Calculated properties

gaseous TeH(OtBu), name: (tert-butoxo)hydridotellurium; binary-encounter-Bethe (BEB) theory on G0W0 levels//ωB97X-D3(BJ) (remark: not checked against measurements); electron energy at the peak of the ionisation cross section: 70 eV
gaseous AlCl(NEt2), name: chloro(diethylamido)aluminium; binary-encounter-Bethe (BEB) theory on G0W0 levels//ωB97X-D3(BJ) (remark: not checked against measurements); electron energy at the peak of the ionisation cross section: 68 eV